[DFT-r2SCAN] Rb2Li2GeO4 in P-1, at 300 K: single-grain lattice thermal conductivity κl (a axis, 100 nm grain) = 1.2 W/mK, intragrain lattice thermal conductivity along b for a grain size of 100 nm = 1.1 W/mK, grain-interior phonon thermal conductivity parallel to c at 100 nm grain size = 0.96 W/mK